r2SCAN run on ferrite (Fe), (001) surface plane, 8.5 Å thin film (remark: doubtful: it includes the strain energy of another functional's geometry) finished: γ_surf = 2.31 J m-2 [expt.: Fe (Im-3m): mean surface energy 2.1 J/m² (generally measured just below the melting point)]
r2SCAN run on LiNi2Sn in Fm-3m, (110) surface, 6.4 Å film finished: work function Φ = 4.14 eV
PW91 run on Ni2Cu3, slab cut parallel to the (001) plane, around 13 Å thick, {110} surface in the parent cubic setting, substitutional Pt on the outermost Ni sites finished: work function Φ = 5.33 eV
PBEsol run on Y4S5O in P21212 finished: volume per atom = 21.7 Å³/atom